formula, symmetry, theory, result
monoclinic Tl2BaTcBr8, P2/m, r2SCAN+rVV10, DOS effective mass m*_DOS (holes) 2.7 m_0; Nv at room temperature 1.1e+20 per cm³; energy separation to the next valence band of the same spin 0.12 eV
triclinic ScPSe2S2, P-1, r2SCAN+rVV10, DOS effective mass m*_DOS (holes) 2.9 m_0; Nv at room temperature 1.2e+20 per cm³; splitting of the top two valence bands 0.33 eV
monoclinic CrPS4, C2/m, r2SCAN+rVV10, DOS effective mass m*_DOS (holes) 2.1 m_0; Nv at room temperature 7.8e+19 per cm³; energy separation to the next valence band of the same spin 0.15 eV
monoclinic Cd2TcBr8, C2/m, r2SCAN+rVV10, DOS effective mass m*_DOS (holes) 6.2 m_0; Nv at room temperature 3.9e+20 per cm³; energy separation to the next valence band of the same spin 0.07 eV
monoclinic C8H12CuN4O6V2, P21/c, r2SCAN+rVV10, DOS effective mass m*_DOS (holes) 10 m_0; Nv at room temperature 8e+20 per cm³; energy separation to the next valence band of the same spin 0.00 eV; absolute energy difference between the majority- and minority-spin VBMs 0.12 eV
TlFeO2Br2, Pmm2, r2SCAN+U+rVV10, DOS effective mass m*_DOS (holes) 4.8 m_0; Nv at room temperature 2.6e+20 per cm³; energy separation to the next valence band of the same spin 0.00 eV
monoclinic VO3H, P21/m, r2SCAN+rVV10, DOS effective mass m*_DOS (holes) 11 m_0; Nv at room temperature 9.3e+20 per cm³; splitting of the top two valence bands 0.00 eV
monoclinic AlTeBr, P21/c, r2SCAN+rVV10, DOS effective mass m*_DOS (holes) 1.3 m_0; Nv at room temperature 3.7e+19 per cm³; splitting of the top two valence bands 0.03 eV
NaBNH5, Pbca, r2SCAN+rVV10, DOS effective mass m*_DOS (holes) 10 m_0; Nv at room temperature 8.3e+20 per cm³; splitting of the top two valence bands 0.00 eV
orthorhombic Nb2AsS10, P21212, r2SCAN+rVV10, DOS effective mass m*_DOS (holes) 5.9 m_0; Nv at room temperature 3.6e+20 per cm³; splitting of the top two valence bands 0.00 eV
AgIO3, Pbca, r2SCAN+rVV10, DOS effective mass m*_DOS (holes) 7.0 m_0; Nv at room temperature 4.6e+20 per cm³; splitting of the top two valence bands 0.00 eV
orthorhombic CaB2Se6, Cmce, r2SCAN+rVV10, DOS effective mass m*_DOS (holes) 0.54 m_0; Nv at room temperature 9.9e+18 per cm³; splitting of the top two valence bands 0.43 eV
Ga2Te5, C2/m, r2SCAN+rVV10, DOS effective mass m*_DOS (holes) 0.92 m_0; Nv at room temperature 2.2e+19 per cm³; splitting of the top two valence bands 0.36 eV
monoclinic Na2H2P2O7·6H2O, C2/c, r2SCAN+rVV10, DOS effective mass m*_DOS (holes) 12 m_0; Nv at room temperature 1e+21 per cm³; splitting of the top two valence bands 0.00 eV
triclinic Fe3(O2)4(PO4)2, P-1, r2SCAN+U+rVV10, DOS effective mass m*_DOS (holes) 13 m_0; Nv at room temperature 1.1e+21 per cm³; energy separation to the next valence band of the same spin 0.27 eV
RbHg3Cl7, C2/m, r2SCAN+rVV10, DOS effective mass m*_DOS (holes) 5.2 m_0; Nv at room temperature 3e+20 per cm³; splitting of the top two valence bands 0.08 eV
monoclinic SmYNBr3, C2/m, r2SCAN+rVV10, DOS effective mass m*_DOS (holes) 7.0 m_0; Nv at room temperature 4.7e+20 per cm³; splitting of the top two valence bands 0.37 eV
CaC2O4·3H2O, P-1, r2SCAN+rVV10, DOS effective mass m*_DOS (holes) 18 m_0; Nv at room temperature 2e+21 per cm³; splitting of the top two valence bands 0.11 eV
monoclinic CoInTiS3, P21/m, r2SCAN meta-GGA, DOS effective mass m*_DOS (holes) 4.4 m_0; Nv at room temperature 2.3e+20 per cm³; energy separation to the next valence band of the same spin 0.13 eV
C7H7NO6Zn, C2/c, r2SCAN+rVV10, DOS effective mass m*_DOS (holes) 13 m_0; Nv at room temperature 1.1e+21 per cm³; splitting of the top two valence bands 0.00 eV
NbS3-I, P-1, r2SCAN+rVV10, DOS effective mass m*_DOS (holes) 5.5 m_0; Nv at room temperature 3.2e+20 per cm³; splitting of the top two valence bands 0.04 eV
monoclinic Hg(BF4)Cl, C2/m, r2SCAN+rVV10, DOS effective mass m*_DOS (holes) 5.4 m_0; Nv at room temperature 3.2e+20 per cm³; splitting of the top two valence bands 0.18 eV
PtAu2F6, P21/c, r2SCAN+rVV10, DOS effective mass m*_DOS (holes) 4.6 m_0; Nv at room temperature 2.5e+20 per cm³; splitting of the top two valence bands 0.00 eV
triclinic Hg2RuBr8, P-1, r2SCAN+rVV10, DOS effective mass m*_DOS (holes) 10 m_0; Nv at room temperature 8e+20 per cm³; energy separation to the next valence band of the same spin 0.05 eV
monoclinic Gd(NO3)(OH)2, P21, r2SCAN+rVV10, DOS effective mass m*_DOS (holes) 17 m_0; Nv at room temperature 1.7e+21 per cm³; energy separation to the next valence band of the same spin 0.00 eV
triclinic V(CO3)2, P-1, r2SCAN+U+rVV10, DOS effective mass m*_DOS (holes) 6.9 m_0; Nv at room temperature 4.5e+20 per cm³; energy separation to the next valence band of the same spin 0.75 eV
monoclinic ZnIn2SeS3, P2/m, r2SCAN+rVV10, DOS effective mass m*_DOS (holes) 1.2 m_0; Nv at room temperature 3.5e+19 per cm³; splitting of the top two valence bands 0.01 eV
monoclinic TiTe5, Cm, r2SCAN+rVV10, DOS effective mass m*_DOS (holes) 1.6 m_0; Nv at room temperature 4.8e+19 per cm³; splitting of the top two valence bands 0.25 eV
orthorhombic MoO3, -, r2SCAN+rVV10, DOS effective mass m*_DOS (holes) 3.9 m_0; Nv at room temperature 1.9e+20 per cm³; splitting of the top two valence bands 0.00 eV
IrSbS4, C2/m, r2SCAN+rVV10, DOS effective mass m*_DOS (holes) 3.8 m_0; Nv at room temperature 1.9e+20 per cm³; splitting of the top two valence bands 0.33 eV
monoclinic PbBi2O4, C2/m, r2SCAN+rVV10, DOS effective mass m*_DOS (holes) 2.7 m_0; Nv at room temperature 1.1e+20 per cm³; splitting of the top two valence bands 0.01 eV
monoclinic LiGa(NH2)4, P21, r2SCAN+rVV10, DOS effective mass m*_DOS (holes) 3.0 m_0; Nv at room temperature 1.3e+20 per cm³; splitting of the top two valence bands 0.18 eV